Simulation summary

InGaSSe(100) [#31], film thickness 11.7 Å by LDA -> calculated bandgap energy 1.21 eV
V$_2$CS [#166], S-site Se, 1 of 7 replaced by PBEsol -> substitution energy E$_{sub}$ 0.78 eV
K2NiF4-type Ca$_2$SiO$_4$(001) [#139], film thickness 11.6 Å by LDA -> calculated direct band gap 3.544 eV
FePt2Au [R-3m], (11-20) surface, 4.1 Å film by r2SCAN+rVV10 -> WF 4.87 eV
WCl$_3$Br [#12], Br-site I, 1 of 6 replaced by PET-OMat-S+D3(BJ) (machine-learned potential) (remark: doubtful) -> substitution energy E$_{sub}$ 0.46 eV
LaIrGeN [P4/nmm], (100) surface, 6.0 Å film by HSE06 -> DOS near E$_F$ (about ±0.2 eV) 0.398 states/eV per atom
Ba5Sr5Mg2 [C2/m], neutral Mg vacancy, 36-atom cell, from the pure elements by r2SCAN+D3(BJ) -> ΔE$_f$ 0.65 eV
Yb2CoNi3Si4 [C222] by TM (remark: doubtful: it includes the strain energy of another functional's geometry) -> enthalpy of formation -0.77 eV atom⁻¹
NaCaCrH$_6$ [#216], neutral vacancy on the Cr sublattice, calculated in a cell of 36 atoms by LDA -> calculated widest band gap in the vicinity of the Fermi level 1.083 eV, calculated energy gap between occupied and unoccupied states 0.000 eV
CaNbB$_4$(11-20) [#191], film thickness 9.3 Å by HSE12s -> WF 3.62 eV
AgAl(100) [#123], film thickness 12.8 Å by r2SCAN -> mean distance to the closest neighbouring atom 2.773 Å, film thickness (nucleus to nucleus) 11.28 Å, minimum nearest-neighbour distance 2.710 Å
Pb2SSeSn8Te8 [Cmmm, No. 65] by MACE-MPA-0 (machine-learned potential) -> polycrystalline shear modulus in the Voigt-Reuss-Hill approximation 19.51 GPa, Young's modulus E in the Hill approximation 50.00 GPa, highest Γ-point phonon frequency of the simulation cell 158.1 1/cm, energy relative to the composition-weighted average of PbSn$_4$SeTe$_4$ and PbSn$_4$STe$_4$ in their I4/mmm forms 0.023 meV/atom, isotropic Poisson ratio (VRH) 0.281, speed of sound (longitudinal, polycrystalline) 3.144 km s⁻¹
La4Pt3Cu [Pmm2], Pd substituting for Pt (site 3 of 3), 1 in 12 by HSE06 (remark: doubtful: it includes the strain energy of another functional's geometry) -> substitution energy E$_{sub}$ 0.69 eV
Zn2SiO5 [Imm2] by r2SCAN -> calculated widest band gap in the vicinity of the Fermi level 2.926 eV, calculated energy gap between occupied and unoccupied states 2.926 eV
Ti4GeN3 [P63/mmc], In substituting for Ge, 16.7% In by PBEsol -> DOS near E$_F$ (about ±0.4 eV) 0.425 states/eV per atom
Ga6AlP5As2 [Cm], neutral P vacancy (site 5 of 5), 42-atom cell, from the pure elements by PBEsol -> ΔE$_f$ 3.75 eV